Compound, Space group, System, Theory, Remark, Result
beta-Si₃N₄, -, "vacancy-B pair (V_{N}–B_{Si}), charge +2, Cs symmetry, local vibrational mode: the only one, mainly a stretch of N-B", r²SCAN, may lie within the host's longitudinal optical band, Δω_harm (¹¹B→¹⁰B at defect B) 28.7 cm^-1; isotopic shift in harmonic frequency on replacing ¹⁴N with ¹⁵N at a site 1.47 Å from the defect's B -8.5 cm^-1
c-Si, -, "F-Pt pair (Fᵢ–Pt_{Si}), charge -1, C1 but nearly Cs symmetry, local vibrational mode: the only one found about its light atoms, mainly a stretch of Si-F", r²SCAN, further local modes may be missing, ²⁸Si→³⁰Si isotope shift of the harmonic frequency for one Si atom 1.64 Å from the defect's F -10.3 cm^-1
monoclinic ordered Hf₀.₅Zr₀.₅O₂, Pc, "Ta-C pair (Ta_{Hf}–C_{O}), polar orthorhombic phase, Hf and Zr in alternate (001) planes, charge -1, at a 4-fold site of O, C1 symmetry, local vibrational mode: the only one, mainly a stretch of Ta-C", r²SCAN, "its lab check passed, but had no case like this", ¹²C→¹³C isotope shift of the harmonic frequency for the defect's C atom -30.6 cm^-1
monoclinic HfO₂, -, "H-Ca pair (Hᵢ–Ca_{Hf}), charge -1, C1 symmetry, local vibrational mode: the highest of 3, mainly a stretch of O-H", r²SCAN, "rough, as the stretch pulls hard on its neighbours", harmonic frequency shift on replacing the defect's hydrogen with deuterium -857.7 cm^-1; harmonic H/D frequency ratio with the defect's H replaced by D 1.371; Δω_harm (¹⁶O → ¹⁸O at an O site 0.99 Å from the defect H) -10.9 cm^-1
4H-SiC, -, "H-H pair (Hᵢ–Hᵢ), 4H polytype, charge 0, C3v symmetry, local vibrational mode: the highest of 3, mainly a stretch of H-H", r²SCAN, -, isotope shift of the harmonic frequency on replacing both H atoms of the defect with D -1193.4 cm^-1; ratio of harmonic wavenumbers before and after replacing both H atoms in the defect with deuterium 1.414
diamond (C), -, "H-H pair (Hᵢ–Hᵢ), charge 0, C3v symmetry, local vibrational mode: the 2nd highest of 3, shared by the defect's H and H", r²SCAN, -, isotope shift of the harmonic frequency on replacing both H atoms of the defect with D -988.5 cm^-1; ratio of harmonic wavenumbers before and after replacing both H atoms in the defect with deuterium 1.369; ¹²C→¹³C isotope shift of the harmonic frequency for one C atom 1.01 Å from the defect's H -7.3 cm^-1
α-GaN, -, "Si substituting for Ga (Si_{Ga}), charge +1, C3v symmetry, local vibrational mode: the 3rd highest of 5, mainly a stretch of N-Si", r²SCAN, may lie within the host's longitudinal optical band, ²⁸Si→³⁰Si isotope shift of the harmonic frequency for the defect's Si atom -4.8 cm^-1; isotopic shift in harmonic frequency on replacing ¹⁴N with ¹⁵N at a site 1.79 Å from the defect's Si -13.7 cm^-1
α-quartz SiO₂, P3₂21, "vacancy-C pair (V_{Si}–C_{Si}), charge 0, C1 symmetry, local vibrational mode: the highest of 5, in a phonon gap", r²SCAN, "its lab check passed, but had no case like this; may depend on the cell's size and k-points", ¹²C→¹³C isotope shift of the harmonic frequency for the defect's C atom -14.7 cm^-1; ¹⁶O → ¹⁸O isotope shift of the harmonic frequency for a nearby O atom -20.2 cm^-1
wurtzite ZnO, P6₃mc, "H-Cu pair (Hᵢ–Cu_{Zn}), charge +1, Cs symmetry, local vibrational mode: the 3rd highest of 4, a bend or wag of H across its bond to O", r²SCAN, -, Δω_harm (¹⁶O → ¹⁸O at an O site 0.97 Å from the defect H) -3.7 cm^-1
bixbyite In₂O₃, Ia3̄, "C-Al pair (C_{O}–Al_{In}), charge +4, C1 symmetry, local vibrational mode: the 2nd highest of 7 found about its light atoms, mainly a stretch of O-C", r²SCAN, "its lab check passed, but had no case like this; further local modes may be missing", ¹²C→¹³C isotope shift of the harmonic frequency for the defect's C atom -35.7 cm^-1; Δω_harm (¹⁶O → ¹⁸O at an O site 1.28 Å from the defect C) -25.6 cm^-1
2H-WS₂, P6₃/mmc, "H-H pair (Hᵢ–Hᵢ), 2H polytype, at the measured lattice, charge 0, C2h symmetry, local vibrational mode: the 3rd highest of 5, mainly a rattling of the whole H2 molecule", r²SCAN, -, isotope shift of the harmonic frequency on replacing both H atoms of the defect with D -161.8 cm^-1; ratio of harmonic wavenumbers before and after replacing both H atoms in the defect with deuterium 1.321
beta-Ga₂O₃, -, "H-Be pair (Hᵢ–Be_{Ga}), charge +1, at a 4-fold site of Ga, C1 symmetry, local vibrational mode: the 2nd highest of 3, a bend or wag of H across its bond to O", r²SCAN, a nearby empty level may soften the modes too much, Δω_harm (¹⁶O → ¹⁸O at an O site 0.97 Å from the defect H) -1.8 cm^-1
alpha-Al2O3, R-3c, "interstitial H next to interstitial O, charge -1, C1 symmetry, local vibrational mode: the 5th highest of 5", r²SCAN, "its lab check passed, but had no case like this; may lie within the host's longitudinal optical band", change in harmonic vibrational frequency upon ¹⁸O labeling of the ¹⁶O atom of the defect -7.0 cm^-1
zinc blende Si₀.₅Ge₀.₅, F4̄3m, "H-P pair (Hᵢ–P_{Si}), an ordered alloy, charge 0, C3v symmetry, local vibrational mode: the highest of 2, mainly a stretch of P-H", r²SCAN, "may depend on the cell's size and k-points; rough, as the stretch pulls hard on its neighbours", harmonic frequency shift on replacing the defect's hydrogen with deuterium -505.6 cm^-1; harmonic H/D frequency ratio with the defect's H replaced by D 1.398
A-type La₂O₃, -, "H in an interstitial position (Hᵢ), charge +1, Cs symmetry, local vibrational mode: the 2nd highest of 3, a bend or wag of H across its bond to O", r²SCAN, the structure may be metastable in r2SCAN, harmonic frequency shift on replacing the defect's hydrogen with deuterium -331.6 cm^-1; harmonic H/D frequency ratio with the defect's H replaced by D 1.406
zinc-blende GaAs, F-43m, "interstitial H next to interstitial H, charge 0, Cs but nearly D2d symmetry, local vibrational mode: the highest of 4, mainly a stretch of H-H", r²SCAN, -, isotope shift of the harmonic frequency on replacing both H atoms of the defect with D -1207.6 cm^-1; ratio of harmonic wavenumbers before and after replacing both H atoms in the defect with deuterium 1.414
2H-WSe2, P63/mmc, "vacancy of W next to interstitial H, 2H polytype, at the measured lattice, charge -1, C2v symmetry, local vibrational mode: the 2nd highest of 3", r²SCAN, the ground state's spin is unsure; may depend on the cell's size and k-points, harmonic frequency shift on replacing the defect's hydrogen with deuterium -365.5 cm^-1; harmonic H/D frequency ratio with the defect's H replaced by D 1.410
monoclinic InGaZnO₄ (indium gallium zinc oxide), P2/m, "vacancy-Si pair (V_{Zn}–Si_{Ga}), Ga and Zn ordered in rows, charge -1, C1 symmetry, local vibrational mode: the 4th highest of 4", r²SCAN, "its lab check passed, but had no case like this", ²⁸Si→³⁰Si isotope shift of the harmonic frequency for the defect's Si atom -7.9 cm^-1; Δω_harm (¹⁶O → ¹⁸O at an O site 1.67 Å from the defect Si) -21.9 cm^-1
orthorhombic Si₂N₂O, Cmc2₁, "H-O pair (Hᵢ–O_{N}), charge 0, C1 symmetry, local vibrational mode: the highest of 2, mainly a stretch of Si-H", r²SCAN, -, harmonic frequency shift on replacing the defect's hydrogen with deuterium -665.8 cm^-1; harmonic H/D frequency ratio with the defect's H replaced by D 1.392; ²⁸Si→³⁰Si isotope shift of the harmonic frequency for one Si atom 1.46 Å from the defect's H -2.3 cm^-1